Relaxed structures from a DFT study of interstitial O near the interface of SiO2 on the polar faces of 4H-SiC (model 3)

They can include metastable forms and reference structures, such as a clean host or a free molecule. Learned potentials proposed many of the starting structures, and made any amorphous part.

A periodic cell (C91H8O63Si119, charge +1, net moment 1 μB), relaxed in HSE06:
281
Lattice="11.0972 0 0 -0.4268 11.089 0 -0.2774 0.1456 26.3739" pbc="T T T"
C 4.124 4.5 0.584
C 3.273 7.5 0.569
C 0.023 0.046 0.735
C 8.03 0.785 0.661
C 5.041 1.53 0.671
C 1.98 2.145 0.689
C 10.125 3 0.712
C 7.137 3.761 0.663
C 1.16 5.203 0.718
C 6.31 6.708 0.741
C 5.51 9.647 0.662
C 9.294 5.96 0.772
C 0.327 8.171 0.761
C 8.501 8.975 0.792
C 2.422 10.455 0.776
Si 3.738 2.759 1.216
Si 2.867 5.739 1.25
Si 9.747 1.263 1.28
Si 6.744 2.031 1.302
Si 0.698 3.498 1.336
Si 8.841 4.242 1.317
Si 5.853 4.981 1.288
Si 8.024 7.198 1.331
Si 5.016 7.943 1.286
Si 4.215 10.895 1.27
Si -0.115 6.444 1.351
Si 2.009 8.645 1.358
Si 10.205 9.428 1.398
Si 7.174 10.182 1.358
Si 1.573 0.535 1.63
C 3.723 2.752 3.127
C 2.882 5.727 3.147
C 9.725 1.272 3.192
C 6.726 2.02 3.187
C 0.739 3.486 3.2
C 8.854 4.233 3.205
C 5.861 4.975 3.17
C -0.102 6.455 3.223
C 8.017 7.211 3.211
C 5.011 7.942 3.171
C 2.034 8.682 3.222
C 7.163 10.164 3.223
C 4.168 10.893 3.171
C 10.166 9.422 3.262
C 1.608 0.548 3.397
Si 6.301 0.298 3.841
Si 8.433 2.509 3.837
Si 5.437 3.255 3.807
Si 2.456 3.983 3.786
Si 7.573 5.473 3.83
Si 4.59 6.212 3.797
Si 1.602 6.942 3.833
Si 6.73 8.432 3.826
Si 3.748 9.174 3.829
Si 3.347 1.047 3.872
Si 0.297 1.793 3.909
Si 10.56 4.736 3.853
Si 9.72 7.69 3.872
Si 0.748 9.889 3.923
Si 8.87 10.649 3.871
C 6.299 0.293 5.729
C 8.435 2.511 5.728
C 5.438 3.254 5.704
C 2.452 3.959 5.659
C 10.575 4.739 5.741
C 7.577 5.473 5.722
C 4.592 6.212 5.676
C 1.607 6.954 5.706
C 6.739 8.431 5.706
C 3.742 9.178 5.71
C 3.328 1.039 5.754
C 0.315 1.786 5.778
C 9.723 7.691 5.758
C 0.74 9.917 5.774
C 8.866 10.646 5.756
Si 6.72 2.023 6.349
Si 5.861 4.984 6.341
Si 2.877 5.671 6.253
Si 5.038 7.94 6.299
Si 2.021 8.694 6.327
Si 1.609 0.554 6.402
Si 9.709 1.283 6.387
Si 3.738 2.768 6.359
Si 0.759 3.511 6.381
Si 8.864 4.244 6.357
Si -0.086 6.465 6.384
Si 8.01 7.197 6.365
Si 10.14 9.413 6.411
Si 7.155 10.148 6.368
Si 4.171 10.891 6.377
C 2.87 5.654 8.075
C 6.718 2.022 8.227
C 3.73 2.772 8.242
C 8.874 4.253 8.234
C 5.855 4.99 8.229
C 8.013 7.203 8.246
C 5.034 7.943 8.177
C 2.024 8.709 8.185
C 1.607 0.55 8.293
C 9.716 1.28 8.255
C 0.766 3.515 8.269
C -0.073 6.478 8.279
C 10.154 9.415 8.299
C 7.155 10.137 8.252
C 4.163 10.89 8.26
Si 3.299 7.412 8.509
Si 7.153 3.76 8.836
Si 10.99 0.057 8.933
Si 8.006 0.783 8.861
Si 4.999 1.539 8.874
Si 2.039 2.281 8.924
Si 10.151 3.007 8.877
Si 4.131 4.504 8.874
Si 1.215 5.246 8.912
Si 9.308 5.985 8.884
Si 6.298 6.717 8.865
Si 0.361 8.199 8.945
Si 8.448 8.915 8.922
Si 5.439 9.652 8.882
Si 2.461 10.391 8.913
O 3.023 7.032 10.018
C 7.997 0.773 10.728
C 7.154 3.767 10.697
C 6.297 6.731 10.75
C 10.979 0.069 10.839
C 4.985 1.538 10.757
C 2.04 2.287 10.833
C 10.148 2.999 10.753
C 4.117 4.51 10.795
C 1.197 5.24 10.842
C 9.322 5.995 10.767
C 8.457 8.908 10.833
C 5.437 9.643 10.774
C 2.449 10.393 10.823
C 0.363 8.221 10.88
Si 6.716 2.028 11.279
Si 8.88 4.257 11.311
Si 5.854 4.995 11.31
C 3.292 7.448 11.315
Si 1.6 0.56 11.449
Si 9.662 1.299 11.424
Si 0.738 3.518 11.432
Si 8.02 7.165 11.444
Si 7.155 10.143 11.39
Si 4.166 10.891 11.405
Si 3.751 2.784 11.484
Si -0.071 6.484 11.472
Si 5.068 7.942 11.516
Si 10.151 9.443 11.522
Si 2.857 5.655 11.676
Si 2.011 8.754 11.669
C 6.711 2.006 13.085
C 8.91 4.268 13.133
C 5.843 4.998 13.126
C 1.595 0.591 13.334
C 9.604 1.314 13.341
C 0.708 3.521 13.316
C 7.139 10.119 13.264
C 4.186 10.886 13.294
C -0.057 6.501 13.389
C 8.024 7.115 13.372
C 5.056 7.899 13.371
C 3.788 2.778 13.475
C 10.145 9.473 13.482
C 2.855 5.633 13.605
C 2.059 8.76 13.57
Si 6.324 0.344 13.776
Si 0.227 1.8 13.848
Si 8.279 2.666 13.848
Si 3.347 1.021 13.94
Si 5.645 3.305 13.889
Si 10.518 4.775 13.899
Si 7.532 5.27 13.878
Si 4.646 6.141 13.933
Si 6.764 8.37 13.899
Si 9.714 7.693 14.018
Si 3.865 9.182 14.041
Si 8.772 10.68 13.996
Si 2.376 3.887 14.125
Si 1.632 6.998 14.119
Si 0.774 10.018 14.134
C 7.164 3.734 15.094
O 6.449 0.57 15.389
O 0.06 1.837 15.458
O 10.244 4.877 15.532
O 4.952 5.951 15.526
H 9.698 7.665 15.498
O 6.772 8.302 15.523
O 3.376 0.826 15.562
O 8.461 10.717 15.628
O 2.01 3.584 15.736
O 4.265 9.164 15.661
O 1.681 7.192 15.755
O 0.93 10.281 15.772
H 7.169 3.729 16.179
Si 5.601 8.772 16.539
Si 7.12 11.137 16.454
Si 2.351 0.176 16.631
Si 0.946 2.614 16.554
Si 10.518 4.882 17.125
Si 4.764 6.077 17.113
Si 1.861 6.73 17.291
O 6.331 9.995 17.31
O 1.65 1.437 17.386
O 7.909 1.248 17.454
O -0.101 3.386 17.513
O 3.224 5.919 17.497
O 0.657 5.759 17.607
O 5.276 7.556 17.55
O 5.54 4.881 17.846
O 2.691 10.535 17.836
O 9.332 5.545 18.012
O 1.811 7.833 18.47
Si 7.615 1.676 18.959
O 7.056 3.185 19.053
Si 5.74 4.102 19.239
Si 9.612 6.29 19.446
Si 2.572 10.534 19.445
O 10.491 7.667 19.455
O 4.479 3.169 19.637
O 6.55 0.683 19.684
O 9.014 1.594 19.773
Si 0.892 8.226 19.75
O 3.83 9.623 19.927
O 1.155 9.832 19.874
O 8.157 6.688 20.003
O 3.068 0.938 20.088
O 5.985 5.205 20.393
O 10.387 5.184 20.362
O 5.86 7.86 20.533
Si 3.862 2.177 20.767
Si 6.768 6.555 20.798
Si 4.771 8.941 21.043
O 1.33 7.627 21.204
Si 6.295 0.599 21.29
Si 9.069 1.679 21.373
O 5.048 1.544 21.674
O 5.589 10.161 21.748
O 2.947 3.054 21.766
O 9.443 3.166 21.828
Si 10.361 4.487 21.811
O 10.139 0.644 21.998
O 7.627 1.218 21.979
O 2.803 5.712 22.1
O 3.797 8.153 22.059
Si 2.463 7.285 22.298
O 0.708 4.146 22.421
O 7.131 6.404 22.375
Si 2.305 4.261 22.608
O 9.656 5.531 22.805
O 8.744 9.621 23.254
Si 8.268 5.992 23.427
Si 9.492 11.043 23.424
O 2.022 7.595 23.871
O -0.132 11.002 24.112
O 2.704 4.197 24.201
O 8.677 7.269 24.315
Si 8.062 8.727 24.414
O 9.044 0.812 24.471
O 7.76 4.919 24.497
O 6.456 8.618 24.523
O 5.279 4.112 24.605
O 7.164 2.43 24.659
O 3.961 9.121 24.692
O 5.966 11.106 24.665
O 4.098 6.405 24.759
Si 3.186 7.727 25.031
Si 3.923 4.821 25.085
Si 7.601 0.99 25.178
Si 6.762 3.874 25.181
Si 5.394 9.677 25.179
Si 0.767 0.387 25.555
O 1.4 1.947 25.718
O 8.54 9.422 25.788
O 1.775 10.645 25.799
H 4.784 1.656 25.948
H 9.864 3.173 25.989
H 0.823 5.339 25.995
H 6.055 6.854 26.021
H 0.036 8.318 26.038
H 9.039 6.119 26.058

A periodic cell (C182H16O125Si238), relaxed in HSE06:
561
Lattice="10.6704 11.089 0 -11.524 11.089 0 -0.2774 0.1456 26.3739" pbc="T T T"
C 4.12 4.492 0.593
C 3.273 7.485 0.579
C 3.687 15.585 0.613
C 2.844 18.572 0.594
C 1.954 2.181 0.739
C -0.978 3.012 0.723
C 1.148 5.22 0.73
C -5.591 9.642 0.685
C 5.507 9.649 0.673
C -0.391 11.144 0.747
C -3.493 11.875 0.678
C 7.602 11.88 0.67
C -6.494 12.609 0.695
C 4.599 12.619 0.701
C 1.526 13.275 0.747
C -1.396 14.101 0.737
C -4.389 14.85 0.675
C 6.7 14.854 0.682
C 0.035 0.053 0.75
C -1.811 5.967 0.787
C -4.791 6.709 0.768
C 6.312 6.709 0.752
C 0.328 8.174 0.78
C -2.591 8.979 0.812
C 8.51 8.981 0.815
C -8.688 10.411 0.835
C 2.41 10.416 0.824
C 0.724 16.311 0.754
C -2.227 17.054 0.796
C -0.096 19.261 0.799
Si 2.861 5.738 1.248
Si -7.81 13.834 1.222
Si 3.282 13.842 1.241
Si 0.718 3.496 1.322
Si -2.256 4.243 1.321
Si -3.074 7.204 1.35
Si -6.091 7.939 1.308
Si 5.012 7.943 1.288
Si -6.913 10.882 1.284
Si 4.185 10.889 1.275
Si -1.754 12.353 1.28
Si 9.34 12.353 1.276
Si -4.789 13.114 1.31
Si 6.306 13.117 1.312
Si 0.297 14.588 1.344
Si -2.678 15.331 1.325
Si -5.676 16.068 1.292
Si 5.414 16.071 1.31
Si 2.434 16.83 1.273
Si -3.495 18.292 1.343
Si -0.113 6.455 1.353
Si 2.025 8.662 1.356
Si -0.874 9.446 1.399
Si -3.925 10.181 1.372
Si 7.174 10.186 1.363
Si -0.534 17.545 1.376
Si 1.599 19.748 1.379
Si -1.298 20.535 1.411
Si -9.902 11.634 1.621
Si 1.197 11.638 1.616
C -7.8 13.841 3.143
C 0.735 3.494 3.209
C -2.247 4.237 3.215
C 2.88 5.725 3.154
C -0.106 6.458 3.233
C -3.085 7.216 3.233
C -6.091 7.94 3.203
C 5.01 7.943 3.178
C 2.035 8.671 3.239
C -3.935 10.161 3.242
C 7.164 10.166 3.232
C -6.931 10.885 3.197
C 4.167 10.893 3.187
C -1.797 12.364 3.202
C 9.298 12.364 3.199
C -4.799 13.109 3.198
C 6.298 13.111 3.2
C 3.292 13.851 3.167
C 0.317 14.589 3.234
C -2.672 15.324 3.218
C -5.665 16.064 3.178
C 5.428 16.069 3.198
C 2.455 16.82 3.183
C -3.508 18.302 3.224
C -0.929 9.425 3.272
C -0.527 17.548 3.257
C 1.611 19.754 3.264
C -1.35 20.515 3.286
C -9.913 11.632 3.411
C 1.186 11.639 3.403
Si 2.45 3.981 3.785
Si -3.524 5.475 3.838
Si 4.585 6.213 3.796
Si 1.601 6.945 3.834
Si 6.728 8.435 3.826
Si 3.741 9.174 3.831
Si -5.226 11.386 3.847
Si 5.871 11.388 3.842
Si -3.088 13.597 3.837
Si 8.009 13.599 3.836
Si -6.092 14.343 3.809
Si 5.007 14.345 3.82
Si 2.029 15.091 3.831
Si -3.952 16.563 3.832
Si 4.154 17.304 3.835
Si 0.306 1.793 3.901
Si -0.534 4.736 3.851
Si -1.373 7.695 3.873
Si -4.377 8.431 3.85
Si -7.357 9.168 3.863
Si 0.756 9.895 3.917
Si -2.222 10.652 3.871
Si 8.876 10.653 3.871
Si -8.181 12.134 3.88
Si 2.915 12.138 3.881
Si -0.119 12.884 3.906
Si -0.963 15.825 3.863
Si 1.181 18.033 3.874
Si -1.801 18.785 3.879
Si 0.338 20.975 3.946
C 2.451 3.96 5.665
C -0.523 4.74 5.747
C -3.519 5.475 5.733
C 4.589 6.214 5.682
C 1.606 6.952 5.715
C -4.376 8.427 5.742
C 6.735 8.433 5.712
C 3.74 9.18 5.72
C -5.225 11.382 5.739
C 5.872 11.384 5.737
C -3.09 13.6 5.734
C 8.009 13.602 5.734
C -6.086 14.345 5.711
C 5.014 14.345 5.719
C 2.034 15.089 5.733
C -3.951 16.564 5.729
C 4.159 17.305 5.73
C 0.315 1.785 5.781
C -1.375 7.694 5.766
C -7.358 9.171 5.756
C 0.742 9.919 5.779
C -2.231 10.647 5.763
C 8.866 10.648 5.763
C -8.195 12.128 5.766
C 2.901 12.134 5.768
C -0.109 12.879 5.785
C -0.955 15.829 5.755
C 1.183 18.039 5.764
C -1.807 18.783 5.769
C 0.332 20.989 5.817
Si 2.874 5.671 6.252
Si 5.034 7.942 6.299
Si 2.019 8.694 6.326
Si -4.804 13.112 6.346
Si 6.296 13.112 6.348
Si -5.666 16.074 6.338
Si 5.44 16.072 6.348
Si 0.758 3.51 6.375
Si -2.231 4.245 6.355
Si -0.087 6.465 6.382
Si -3.086 7.2 6.366
Si -6.083 7.935 6.37
Si -0.955 9.415 6.407
Si -3.942 10.148 6.369
Si 7.155 10.149 6.365
Si -6.926 10.892 6.381
Si 4.17 10.893 6.376
Si -9.915 11.641 6.401
Si 1.181 11.645 6.399
Si -1.813 12.373 6.382
Si 9.284 12.374 6.382
Si -7.787 13.858 6.356
Si 3.314 13.862 6.368
Si 0.329 14.604 6.385
Si -2.665 15.332 6.355
Si 2.46 16.809 6.375
Si -0.524 17.553 6.388
Si -3.518 18.288 6.362
Si 1.613 19.757 6.409
Si -1.383 20.504 6.41
C 2.87 5.655 8.08
C -2.218 4.251 8.237
C -3.075 7.203 8.249
C 5.03 7.943 8.183
C 2.024 8.709 8.192
C -4.807 13.11 8.229
C 6.294 13.108 8.231
C -7.794 13.862 8.244
C 3.307 13.86 8.25
C -2.658 15.339 8.236
C -5.672 16.08 8.232
C 5.439 16.074 8.234
C -3.52 18.293 8.249
C 0.767 3.515 8.27
C -0.07 6.478 8.283
C -6.084 7.933 8.257
C -0.94 9.417 8.302
C -3.937 10.14 8.256
C 7.152 10.137 8.255
C -6.934 10.891 8.262
C 4.163 10.89 8.265
C -9.919 11.642 8.294
C 1.181 11.64 8.297
C -1.808 12.369 8.256
C 9.289 12.37 8.258
C 0.334 14.602 8.273
C 2.456 16.812 8.264
C -0.521 17.564 8.277
C 1.609 19.762 8.296
C -1.382 20.508 8.3
Si 3.295 7.411 8.512
Si -3.935 3.755 8.833
Si -4.377 14.847 8.832
Si 2.04 2.283 8.918
Si -0.943 3.006 8.873
Si 4.129 4.505 8.87
Si 1.215 5.245 8.908
Si -1.782 5.983 8.881
Si -4.783 6.712 8.863
Si 6.292 6.716 8.863
Si 0.362 8.199 8.944
Si -2.645 8.916 8.918
Si -5.65 9.657 8.881
Si 5.438 9.651 8.88
Si -8.639 10.401 8.913
Si 2.46 10.391 8.911
Si -0.533 11.147 8.93
Si 10.562 11.146 8.927
Si -3.517 11.873 8.858
Si 7.581 11.869 8.858
Si -6.525 12.629 8.867
Si 4.577 12.624 8.872
Si 1.613 13.37 8.919
Si -1.381 14.093 8.871
Si 3.727 15.577 8.885
Si 0.752 16.328 8.909
Si -2.231 17.071 8.878
Si 2.882 18.526 8.918
Si -0.098 19.285 8.942
Si -3.084 20.003 8.918
O 3.022 7.026 10.026
C -3.929 3.757 10.696
C -4.774 6.717 10.739
C -3.524 11.863 10.729
C 7.575 11.858 10.729
C -1.381 14.086 10.748
C -4.375 14.854 10.694
C -0.116 0.065 10.836
C -0.943 2.995 10.754
C 4.117 4.511 10.795
C 1.2 5.238 10.844
C -1.765 5.99 10.765
C 6.293 6.73 10.752
C -2.636 8.908 10.831
C 5.438 9.641 10.776
C -5.655 9.652 10.764
C -8.643 10.406 10.805
C 2.45 10.396 10.827
C -0.543 11.159 10.842
C -6.537 12.63 10.751
C 4.565 12.621 10.757
C -9.481 13.375 10.829
C 1.616 13.38 10.828
C 3.719 15.577 10.777
C 0.747 16.334 10.806
C -2.214 17.078 10.762
C 2.873 18.522 10.824
C -3.072 19.994 10.832
C 0.366 8.221 10.884
C -0.092 19.301 10.86
Si -2.207 4.253 11.309
Si -5.221 4.987 11.297
C 3.293 7.452 11.321
Si -4.809 13.116 11.273
Si 6.296 13.112 11.276
Si -2.653 15.341 11.3
Si -5.672 16.083 11.306
Si 0.743 3.515 11.428
Si -3.068 7.161 11.43
Si -6.072 7.919 11.381
Si -3.942 10.141 11.379
Si 7.156 10.14 11.388
Si -6.929 10.895 11.385
Si 4.169 10.889 11.402
Si -9.919 11.647 11.435
Si 1.174 11.654 11.444
Si -1.861 12.387 11.424
Si 9.239 12.385 11.418
Si 0.307 14.61 11.406
Si -3.51 18.253 11.44
Si -0.067 6.482 11.471
Si 5.068 7.943 11.515
Si -9.047 8.697 11.483
Si -0.944 9.443 11.519
Si -7.771 13.873 11.475
Si 3.333 13.869 11.469
Si 2.444 16.793 11.467
Si -0.517 17.571 11.457
Si -1.377 20.529 11.51
Si 2.858 5.656 11.671
Si 2.01 8.758 11.67
C -2.179 4.266 13.134
C -5.239 4.993 13.11
C -4.813 13.092 13.08
C 6.289 13.093 13.084
C -2.623 15.352 13.12
C -5.682 16.086 13.124
C 0.713 3.515 13.316
C -6.068 7.883 13.253
C -3.961 10.116 13.253
C 7.144 10.117 13.265
C -6.91 10.886 13.27
C 4.191 10.889 13.292
C -9.92 11.677 13.317
C 1.171 11.689 13.332
C 9.18 12.399 13.336
C 0.277 14.621 13.284
C -0.056 6.5 13.392
C -3.069 7.112 13.354
C 5.056 7.901 13.373
C -9.014 8.725 13.414
C -1.917 12.401 13.351
C 2.438 16.773 13.422
C -0.488 17.585 13.374
C -3.499 18.201 13.371
C -0.95 9.473 13.484
C -7.733 13.866 13.466
C 3.367 13.878 13.451
C -1.371 20.556 13.469
C 2.855 5.632 13.609
C 2.059 8.764 13.578
Si 0.232 1.791 13.837
Si -2.813 2.665 13.845
Si -4.357 8.356 13.83
Si -5.204 11.428 13.762
Si 5.903 11.432 13.774
Si -0.193 12.903 13.841
Si -3.247 13.752 13.845
Si -0.571 4.769 13.9
Si -3.559 5.272 13.867
Si 4.646 6.141 13.929
Si 6.767 8.369 13.896
Si -7.24 9.163 13.95
Si -8.169 12.108 13.921
Si 2.927 12.121 13.926
Si -5.879 14.392 13.882
Si 5.223 14.398 13.877
Si -1.019 15.862 13.877
Si -3.994 16.356 13.872
Si 4.206 17.232 13.852
Si -1.387 7.692 14.012
Si 3.867 9.186 14.042
Si -2.329 10.671 13.991
Si 8.782 10.677 13.99
Si 1.959 15.018 14.029
Si 1.226 18.093 14.024
Si -1.806 18.779 14.007
Si 2.38 3.88 14.122
Si 1.631 6.999 14.121
Si -10.29 9.991 14.055
Si 0.775 10.029 14.135
C -3.933 3.739 15.089
C -4.362 14.82 15.089
O 0.059 1.816 15.447
O -5.08 11.653 15.377
O 6.033 11.656 15.389
O -0.835 4.86 15.537
O 4.962 5.956 15.523
H -1.414 7.661 15.494
O -4.391 8.251 15.454
O 6.777 8.301 15.521
O -8.127 11.925 15.545
O 2.973 11.927 15.548
O -0.336 12.991 15.453
O -1.338 15.943 15.506
O 4.419 17.021 15.463
H -1.816 18.754 15.489
O -6.867 9.14 15.579
O -2.649 10.686 15.624
O 8.472 10.712 15.626
O 2.019 3.555 15.733
O 4.27 9.168 15.663
O -10.083 10.215 15.702
O 1.615 14.762 15.661
O 1.355 18.301 15.66
O 1.674 7.192 15.76
O 0.928 10.324 15.772
H -3.929 3.732 16.173
H -4.357 14.816 16.173
Si -3.997 11.104 16.441
Si 0.955 2.578 16.543
Si -5.547 8.739 16.474
Si 5.608 8.773 16.537
Si 7.132 11.135 16.452
Si 0.579 13.785 16.513
Si -9.14 11.227 16.593
Si 1.935 11.305 16.621
Si -0.557 4.856 17.129
Si 4.775 6.078 17.109
Si -1.03 16.01 17.09
Si 4.273 17.132 17.058
Si 1.432 17.866 17.217
Si 1.866 6.723 17.293
O -4.803 9.946 17.259
O 6.341 9.994 17.309
O 1.284 12.61 17.349
O -9.881 12.465 17.354
O -0.08 3.357 17.511
O 3.235 5.92 17.491
O -5.886 7.526 17.485
O 5.285 7.557 17.549
O -3.626 12.283 17.46
O 7.494 12.332 17.454
O -0.435 14.563 17.501
O 0.14 17.006 17.473
O 2.738 16.974 17.478
O 0.68 5.731 17.612
O -8.367 10.52 17.809
O 2.673 10.56 17.833
O 5.062 15.942 17.79
O -5.974 15.97 17.838
O -1.743 5.518 18.015
O -2.21 16.614 18.025
O 1.4 18.948 18.418
O 1.815 7.825 18.471
Si -3.914 12.74 18.958
Si 7.183 12.771 18.954
O -4.467 14.254 19.023
O 6.611 14.279 19.013
Si -5.769 15.186 19.23
Si 5.29 15.191 19.2
Si -1.478 6.275 19.449
O -0.598 7.652 19.447
Si -8.509 10.537 19.421
Si 2.567 10.536 19.444
Si -1.901 17.382 19.448
O -1.01 18.752 19.436
O -7.035 14.264 19.634
O 4.04 14.257 19.628
O -4.989 11.761 19.685
O 6.111 11.783 19.675
Si 0.491 19.317 19.72
Si 0.897 8.217 19.755
O -9.932 9.838 19.835
O -2.517 12.664 19.772
O 8.575 12.692 19.776
O -7.261 9.627 19.927
O 3.829 9.621 19.91
O 1.153 9.825 19.867
O -2.938 6.685 19.978
O -8.45 12.036 20.049
O -3.348 17.796 20.015
O 2.63 12.028 20.088
O -5.127 5.225 20.33
O -0.714 5.179 20.378
O -5.505 16.288 20.377
O -1.116 16.28 20.357
O -5.222 7.874 20.51
O 5.861 7.854 20.525
Si -4.33 6.556 20.773
Si -7.668 13.271 20.756
Si 3.423 13.271 20.767
Si -4.743 17.646 20.802
Si -6.317 8.94 21.042
Si 4.769 8.936 21.033
O 1.331 7.624 21.207
O 0.945 18.725 21.17
Si -5.238 11.689 21.295
Si 5.859 11.691 21.284
Si -2.463 12.769 21.377
Si 8.637 12.755 21.382
O 5.585 10.161 21.729
O -6.494 12.626 21.668
O 4.61 12.633 21.665
O -8.592 14.147 21.742
O -1.649 3.152 21.829
Si -0.741 4.477 21.83
O -5.505 10.161 21.75
O 2.511 14.148 21.763
O -2.089 14.266 21.799
Si -1.163 15.581 21.809
O 3.794 8.15 22.042
O -1.4 11.741 22.01
O 9.695 11.711 21.998
O -3.916 12.332 21.97
O 7.184 12.315 21.97
O 2.8 5.709 22.094
O -7.277 8.136 22.05
O 2.368 16.796 22.096
O -3.974 6.381 22.345
Si 2.464 7.282 22.31
Si 2.049 18.373 22.3
O 0.708 4.149 22.429
O 0.276 15.233 22.422
O -4.398 17.489 22.378
Si 2.307 4.259 22.614
Si 1.873 15.35 22.623
O -1.465 5.507 22.819
O -1.877 16.63 22.787
O -2.347 9.639 23.271
O 8.773 9.608 23.272
Si -2.853 5.992 23.429
Si 9.507 11.042 23.448
Si -3.261 17.076 23.437
Si -1.597 11.063 23.453
O 2.024 7.597 23.872
O 1.603 18.686 23.864
O -11.221 11.033 24.12
O -0.128 11.042 24.12
O 2.719 4.188 24.194
O 2.269 15.286 24.208
O -2.424 7.279 24.284
O -2.858 18.349 24.326
Si -3.032 8.738 24.425
Si -3.449 19.818 24.435
O -3.387 4.947 24.509
O -4.636 8.616 24.534
O 6.469 8.638 24.529
O -2.501 11.918 24.473
O 8.593 11.895 24.46
O -3.752 15.983 24.49
O -6.239 15.221 24.608
O 4.828 15.181 24.628
O -7.126 9.099 24.699
O 3.975 9.107 24.687
O -5.135 11.094 24.682
O 5.95 11.119 24.674
O -4.394 13.507 24.672
O 6.746 13.534 24.668
O 4.084 6.403 24.757
O 3.654 17.483 24.771
Si 3.922 4.82 25.101
Si -7.921 7.723 25.058
Si 3.181 7.73 25.052
Si 3.479 15.902 25.117
Si -5.705 9.666 25.206
Si 5.393 9.683 25.194
Si -3.934 12.075 25.201
Si 7.166 12.086 25.191
Si -4.764 14.959 25.197
Si 6.316 14.966 25.206
Si -10.703 11.481 25.571
Si 0.393 11.494 25.568
O 1.362 1.961 25.716
O 0.932 13.065 25.721
O -2.553 9.416 25.802
O 8.557 9.415 25.807
O -9.356 10.55 25.802
O 1.744 10.567 25.791
H -1.233 3.176 25.999
H 0.814 5.358 26.007
H -5.051 6.855 26.048
H 6.058 6.856 26.032
H -6.756 12.728 25.971
H 4.33 12.755 25.977
H -1.638 14.271 26.013
H 0.393 16.45 26.03
H -2.069 6.129 26.072
H 0.045 8.332 26.057
H -2.467 17.215 26.082
H -0.374 19.417 26.076
